According to binary-encounter-Bethe (BEB) theory on G0W0 levels//ωB97X-D3(BJ), gaseous Rh(CO)(NH3) (name: ammine(carbonyl)rhodium) (remark: not checked against measurements) has a peak total electron-impact ionization cross section of 14.5 Å² and an electron energy at the peak of the ionization cross section of 76 eV.
According to binary-encounter-Bethe (BEB) theory on G0W0 levels//ωB97X-D3(BJ), gaseous BH2(OtBu) (name: (tert-butoxy)borane) (remark: this method missed its lab check) has a peak total electron-impact ionization cross section of 15.4 Å².
At the binary-encounter-Bethe (BEB) theory on Hartree-Fock orbitals with an ωB97M-V threshold level, gaseous SiHCl2I (name: dichloroiodosilane) (remark: this method missed its lab check) shows a peak total electron-impact ionization cross section of 14.2 Å².
According to binary-encounter-Bethe (BEB) theory on G0W0 levels//ωB97X-D3(BJ), gaseous C2F5I (name: pentafluoroiodoethane) (remark: this method missed its lab check) has a peak total electron-impact ionization cross section of 13.1 Å².
According to binary-encounter-Bethe (BEB) theory on G0W0 levels//ωB97X-D3(BJ), gaseous MoBr4 (name: molybdenum tetrabromide) (remark: not checked against measurements) has a peak total electron-impact ionization cross section of 22.0 Å² and an electron energy at the peak of the ionization cross section of 62 eV.
At the binary-encounter-Bethe (BEB) theory on G0W0 levels//ωB97X-D3(BJ) level, gaseous Ag(PMe3) (name: (trimethylphosphine)silver) (remark: not checked against measurements) shows a peak total electron-impact ionization cross section of 20.4 Å² and an electron energy at the peak of the ionization cross section of 68 eV.
According to binary-encounter-Bethe (BEB) theory on G0W0 levels//ωB97X-D3(BJ), gaseous IrCp(CO)(thf) (name: carbonyl(cyclopentadienyl)(tetrahydrofuran)iridium) (remark: not checked against measurements) has a peak total electron-impact ionization cross section of 37.3 Å² and an electron energy at the peak of the ionization cross section of 73 eV.